Crystal  Space group  Functional  Remark  Result
AgFeF5  P-1  r²SCAN+U  -  spin-spiral energy gain over the lowest collinear state 0.0 meV per magnetic atom; twist rate of the spin spiral 0 ° per nm; angular deviation δθ from collinearity for the nearest twisted spin pair in the magnetic spiral 0.00 deg; fraction of the spin-twist energy cost canceled by competing exchange interactions 5 %
FeCuTeS  P3m1  DFT-r2SCAN  -  net magnetic moment μ 0.00 μB/atom
MnFeGe2  P21  DFT-r2SCAN  -  ΔHf 0.02 eV/atom
Al2Fe  Fddd  DFT-r2SCAN  not an altermagnet  transport spin polarization for the optimal current direction 0.00 %; max. AM spin splitting 0.00 eV; average altermagnetic (AM) splitting of opposite-spin bands 0.000 eV
cubic scandium(III) fluoride  -  DFT-HSE06  -  calculated smallest valence-to-conduction band separation at the same k-point 9.31 eV
VNb2Se8S  P21/m  r²SCAN+rVV10  -  net magnetic moment μ 0.00 μB/atom
Al2VO4  P4122  r²SCAN+U  -  K0 218 GPa
MnCuP  Pnma  DFT-r2SCAN  -  K0 101 GPa
In4As2S3  P1  r²SCAN+rVV10  -  crystal density 4.77 g/cm^3; ΔE vs. competing phases 62 meV per atom; E_coh 3.41 eV/atom; density of states at the Fermi energy 0.01 per eV per atom
Nb3Mn  Cmmm  DFT-r2SCAN  -  K0 154 GPa
Sc2Zn2S5  C2/c  r²SCAN+rVV10  -  net magnetic moment μ 0.00 μB/atom
Pt2K4Rb5C4I5  C2/m  r²SCAN+rVV10  -  shear elastic modulus 10 GPa; Young's modulus (Y) 25 GPa